First-principles data

HSE06 on r2SCAN geometries run on low-density amorphous structure of InGaZnO4 at 5.53 grams per cubic centimetre, O vacancy holding one H (charge 0; as H on metal; the missing O was bonded to 1 In and 2 Zn; nearest metals Zn at 1.3 Å, Zn at 2.1 Å, In at 2.1 Å, Ga at 3.1 Å and Zn at 3.7 Å) (remark: not checked against measurements; a learned potential made the glass; it may ionize in a larger cell; this form is never the stable one in HSE06) finished: In, Ga and H hyperfine-induced ESR width (SD of the full spectrum about its centre) = 460.0 mT, root-mean-square width of the entire electron spin resonance spectrum arising from indium, gallium and hydrogen hyperfine interactions (neglecting the nucleus that broadens it most) = 31.1 mT, fractional spin participation ratio in a supercell of approximately 170 atoms = 0.037